{"formula": "rhombohedral ordered AlP0.6Sb0.4", "sg": "R3m, #160", "xc": "HSE", "calculated energy band gap [eV]": 1.0}
{"formula": "tetragonal LaTi2AlC", "sg": "P4/mmm, #123", "xc": "HSE", "calculated energy band gap [eV]": 0.0}
{"formula": "tetragonal ordered Mg0.5Cd0.5GeAs2", "sg": "I-4, #82", "case": "at 2 GPa", "xc": "SCAN", "calculated energy band gap [eV]": 0.8}
{"formula": "Mg3Zn2Se2Te3", "sg": "R3m", "case": "+1% biaxial strain in the (10-10) plane", "xc": "HSE", "calculated energy band gap [eV]": 1.8}